Computed values

At the r2SCAN-L level, CO2-III [Cmce] (-1.2% strain applied along the [100] axis) shows a hole mass (harmonic mean over directions) of 3.320 m_e.
According to HISS, tetragonal Cl5K3Mn [I4/mcm] has a hole mass (harmonic mean over directions) of 2.577 m_e, a shear modulus (Hill average) of 7.53 GPa, a Young's modulus (Hill average) of 19.16 GPa, an elastic constant C11 of 20.87 GPa, an elastic constant C12 of 7.88 GPa and an elastic constant C13 of 11.53 GPa.
At the SCAN+rVV10 level, monoclinic BaHf2O7Zr [C2] (same cell size and shape as BaZrTi2O7) shows a hole mass (harmonic mean over directions) of 2.180 m_e.
At the GLLB-SC level, tetragonal CSe2 [P42/mnm] (under an applied pressure of 4.5 GPa) (remark: doubtful) shows a hole mass (harmonic mean over directions) of 0.493 m_e.